Rh5Ni (P4/mmm), under uniaxial strain of +1% in the [001] direction by DFT-HSE06 -> computed band gap E_g 0.00 eV
BaGe2Sn3 (P6/mmm) by DFT-HSE06 -> computed band gap E_g 0.00 eV
CaCdSi (P63/mmc) by DFT-HSE06 -> computed band gap E_g 0.00 eV
SrSe2 (C2/c) by B3PW91 -> computed band gap E_g 1.90 eV
Ca2SF2 (P-3m1), under +4.5% shear between [0001] and [1-100] by DFT-HSE06 -> computed band gap E_g 4.72 eV
LuSi2NbO8 (I-4m2) by DD-r2SCANH -> computed band gap E_g 5.11 eV
Ti3MoAl4 (C2) by DFT-HSE06 -> computed band gap E_g 0.00 eV
V2MoO8 (Cmm2) by CAM-B3LYP -> computed band gap E_g 5.18 eV
SrCaHgP2 (Cmc21) by DD-r2SCANH -> computed band gap E_g 1.32 eV
In2B2P3Sb (R3m) by DFT (LDA) -> computed band gap E_g 0.00 eV
GeTiO4 (Pmmm), on the lattice of GeSiO4 by CAM-B3LYP -> computed band gap E_g 6.72 eV
KHCl2 (I4/mcm) by HISS -> computed band gap E_g 7.52 eV